Q: What does TM give for the Y-Ni-Cu-Al compound Y3NiCu2Al3 [P-62m, #189] (remark: doubtful: it includes the strain energy of another functional's geometry)?
A: The heat of formation is -0.5 eV/atom.

Task: estimate the DFT-HSE06 result for 4H-Ge (ε_[11-20] = -2.4%, uniaxial).
Answer: mean transverse normal strain 0.417 %

Task: estimate the DFT-r2SCAN result for magnesium cadmium selenide (MgCd2Se3) [Cmc2_1, #36] (biaxially strained by -1% in the (001) plane).
Answer: strain energy 1.456 meV/atom and mean biaxial stress (tension positive) -0.843 GPa

Task: estimate the r2SCAN+D3(BJ) result for GeS2O8 [C2/m].
Answer: electron effective mass m* 0.85 m₀

Task: estimate the SOGGA result for the Y-Cu-Ag compound Y2CuAg [Amm2, #38].
Answer: heat of formation -0.2 eV/atom

Q: What does DFT-PBEsol give for Rb2Li4PSb [Pmm2, #25]?
A: The lowest zone-center optical phonon frequency (negative if imaginary) is 39.60 1/cm.

Task: estimate the PBEsol+DMFT result for anti-NiAs-type NbN.
Answer: maximum dynamically screened moment of a d shell in the paramagnetic state 0.035 Bohr magnetons, largest instantaneous d-shell moment m_inst 1.565 Bohr magnetons and quasiparticle mass enhancement 1/Z 1.074

Task: estimate the AM05 result for SrMn2Sb2 [P-3m1] (+1% biaxial strain in the (0001) plane) (remark: not the ground state).
Answer: net magnetic moment μ 1.4 μB per atom

Task: estimate the rVV10 result for V2PtS2Se4 [P3m1, #156].
Answer: D(E) averaged from about 0.2 eV below to about 0.2 eV above EF 0.490 states/eV per atom, DOS spin polarization near EF 78.67 %, shear modulus (VRH average) 20.73 GPa, VRH-averaged elastic modulus E 53.95 GPa, elastic stiffness constant C11 108.2 GPa and elastic stiffness constant C12 47.06 GPa

Q: What does DFT-r2SCAN give for Ba2Bi3 [Immm] (+1% biaxial strain in the (001) plane)?
A: The lowest zone-center optical phonon frequency (negative if imaginary) is 41.74 1/cm.

Q: What does revTPSS give for the Sr-Mg-Al compound SrMgAl3 [I-4m2, #119]?
A: The D(E) averaged from about 0.2 eV below to about 0.2 eV above EF is 0.266 states/eV per atom.

Task: estimate the PET-OMat-S (machine-learned potential) result for the Zr-Mo compound ZrMo4 [R-3m, #166].
Answer: lowest zone-center optical phonon frequency (negative if imaginary) 185.6 1/cm